First-principles data

1. BiGaO2S (space group P4mm): RPA@r2SCAN formation energy from the elements -1.41 eV per atom
2. rhombohedral AlCo₂Fe₂ (space group R3̄m): PBEsol transverse wave speed cT in a polycrystalline solid 3.650 km/s, θD^el 541.9 K